[r2SCAN] low-density non-crystalline InGaZnO4 (mass density 5.24 g/cm³), O atom (bonded to 1 In and 2 Ga; 2.62 Å from the defect) at interstitial H (charge -1; as H on metal; nearest metals In at 1.9 Å, In at 2.1 Å, Ga at 3.1 Å, Zn at 3.3 Å and Zn at 3.5 Å) (remark: such values missed their lab check; a learned potential made the glass; usually not the lowest form at this charge): NQCC C_Q for ¹⁷O = 6.05 MHz, electric field gradient asymmetry parameter = 0.39